formula & symmetry & case & method & remark & result \\
\hline
stibnite (Sb2S3) & - & germanium-for-sulfur substitution (2-fold site), sublattice concentration 1/24 & LDA & doubtful: it includes the strain energy of another functional's geometry & ΔE_sub 1.78 eV \\
MgIn2SnO6 & R3, rhombohedral & neutral xenon interstitial, supercell size: 40 atoms & r²SCAN & - & largest atomic shift in the host crystal 0.922 Å \\
CaZnCl4 & I41/a, tetragonal & - & r²SCAN & doubtful & harmonic mean of the directional hole effective masses 1.611 m₀ \\
PuPt & Cmcm, orthorhombic & (001) surface plane, t_film = 4.2 Å & LDA & - & net magnetic moment μ 2.73 μB per atom \\
HfWTi2O8 & Cmmm, orthorhombic & (010) surface plane, t_film = 10.0 Å & GGA-PBEsol & - & work function Φ 4.23 eV \\
WPd4 & I4/m, tetragonal & - & r²SCAN & - & electronic density of states near the Fermi level (within about 0.2 eV) 0.701 states/eV per atom \\
CuIn2Bi2 & C2/c, monoclinic & magnesium-for-indium substitution, sublattice concentration 1/12 & GGA-PBEsol & - & electronic density of states near the Fermi level (within about 0.4 eV) 0.390 states/eV per atom \\
In2MnTeO8 & Cmmm, orthorhombic & - & PBEsol+SOC & - & highest spin moment of any atom 2.727 μ_B; maximum magnitude of the site-projected orbital moment 0.021 μ_B \\